{"formula": "m-ZrO2", "case": "vacancy–Nb defect pair (V_O–Nb_Zr), charge +2, spin 1/2, on the O site with 3 Zr at a mean 2.09 Å, about C1 symmetry", "xc": "r²SCAN on HSE06 geometries", "total net spin on niobium atoms [electrons]": 0.64, "total net spin on oxygen atoms [electrons]": 0.24, "total net spin on zirconium atoms [electrons]": 0.12}